Calculated properties

According to r2SCAN molecular dynamics, a lattice Al atom given an initial recoil energy in cubic aluminum arsenide (AlAs) (F-43m, No. 216) (bonded to 4 As, 144-atom cell at 0 K, kicked along [-1 0.15 0.55], 46° from pointing at a bonded neighbour, on a line that passes 1.1 Å from the As atom 4.6 Å ahead) (remark: not checked against measurements; from the kinematics of one head-on collision with a free atom) has a minimum Xe ion energy to give the threshold recoil (for any lasting damage) of 50.2 eV and a minimum electron energy to give the threshold recoil (for any lasting damage) of 275 keV.